Calculated properties

## wurtzite GaN [P6_3mc], W_i center
G0W0@r²SCAN + r²SCAN relaxation energies results
remark: a lower state may be missing; spin-orbit coupling matters here, and is left out; less sure for a partly filled d or f shell; a charge may not be stable; an unsure finite-size correction; the host's gap may be too narrow; not converged with the cell's size; not checked against measurements
ε(5+/4+) − E_v: 0.35 eV